compound  case  functional  remark  result
a-Al2O3 (7.2 OH/nm²)  H2 adsorbed on a full inhibitor layer of ethanol (bound by EtOH + OH* → C2H5O* + H2O; 5.4 per nm²), surface cell area 1.11 nm²  r2SCAN+rVV10  one patch of a glass that a learned potential made; the reference surface relaxed to a lower form; the slab has a lower form  shortest distance from the molecule's H to the surface's O 2.49 Å; net Bader charge of the adsorbed molecule 0.00 e
amorphous HfO2 with 6.7 OH per nm²  H2O adsorbed on a full inhibitor layer of acetic acid (bound by AcOH + OH* → C2H3O2* + H2O; 6.7 per nm²), 1.19 nm² cell  r2SCAN+rVV10  one patch of a glass that a learned potential made  shortest distance from the molecule's H to the surface's O 1.93 Å; net Bader charge of the adsorbed molecule -0.02 e
a-SiO2 (4.1 OH/nm²)  bis(cyclopentadienyl)cobalt adsorbed on a full inhibitor layer of (dimethylamino)trimethylsilane (bound by SiMe3(NMe2) + H* → SiC3H9* + C2H7N; 2.8 per nm²), less one molecule per cell,, surface cell area 1.45 nm²  r2SCAN+rVV10  one patch of a glass that a learned potential made; the slab has a lower form  shortest distance from the molecule's H to the surface's O 2.51 Å; height of the precursor's Co above the undisturbed layer's top heavy atom 1.0 Å; net Bader charge of the adsorbed molecule 0.01 e
clean (100) surface of TiN  H2O adsorbed on a full inhibitor layer of acetic acid (bound by AcOH → C2H3O2* + ½ H2; 5.6 per nm²), surface cell area 1.78 nm²  r2SCAN+rVV10  -  shortest distance from the molecule's H to the surface's O 1.97 Å; net Bader charge of the adsorbed molecule -0.02 e
model native oxide of Mo: a-MoO3, 4.1 OH nm⁻²  H2 adsorbed on a full inhibitor layer of (dimethylamino)trimethylsilane (bound by SiMe3(NMe2) + H* → SiC3H9* + C2H7N; 2.7 per nm²), surface cell area 1.46 nm²  r2SCAN+rVV10  one patch of a glass that a learned potential made  shortest distance from the molecule's H to the surface's O 2.56 Å; net Bader charge of the adsorbed molecule 0.00 e
amorphous Si3N4 with 4.3 NH2 and 4.3 NH per nm², carrying the product of RuO4 → RuO4* (with new covalent bonds)  H2 adsorbed, surface cell area 1.16 nm²  r2SCAN+rVV10  one patch of a glass that a learned potential made; the precursor's own reaction is doubtful; the slab has a lower form  shortest distance from the molecule's H to the surface's O 2.57 Å; net Bader charge of the adsorbed molecule 0.00 e
a-Ta2O5 (4.7 OH/nm²)  tricarbonyl(trimethylenemethane)ruthenium adsorbed on a full inhibitor layer of aniline (bound by aniline + OH* → C6H6N* + H2O; 3.9 per nm²), less one molecule per cell,, surface cell area 1.27 nm²  r2SCAN+rVV10  one patch of a glass that a learned potential made; the slab has a lower form  shortest distance from the molecule's H to the surface's O 2.36 Å; height of the precursor's Ru above the undisturbed layer's top heavy atom 1.3 Å; net Bader charge of the adsorbed molecule -0.02 e
native copper oxide modeled as Cu2O(100) with 5.6 bridging OH nm⁻²  H2O adsorbed on a full inhibitor layer of acetic acid (bound by AcOH + OH* → C2H3O2* + H2O; 5.6 per nm²), surface cell area 1.43 nm²  r2SCAN+rVV10  the reference surface relaxed to a lower form  shortest distance from the molecule's H to the surface's O 1.69 Å; net Bader charge of the adsorbed molecule -0.01 e
model native oxide of W: a-WO3, 4.1 OH nm⁻²  tetrakis(dimethylamido)hafnium adsorbed on a full inhibitor layer of bis(dimethylamino)dimethylsilane (bound by SiMe2(NMe2)2 + 2 H* → SiC4H13N* + C2H7N; 2.0 per nm²), less one molecule per cell,, surface cell area 1.46 nm²  r2SCAN+rVV10  one patch of a glass that a learned potential made  shortest distance from the molecule's H to the surface's O 2.42 Å; height of the precursor's Hf above the undisturbed layer's top heavy atom 1.5 Å; net Bader charge of the adsorbed molecule 0.02 e
a-TiO2 (4.1 OH/nm²)  H2O adsorbed on a full inhibitor layer of aniline (bound by aniline + OH* → C6H6N* + H2O; 2.7 per nm²), surface cell area 1.46 nm²  r2SCAN+rVV10  one patch of a glass that a learned potential made  shortest distance from the molecule's H to the surface's O 1.91 Å; net Bader charge of the adsorbed molecule 0.00 e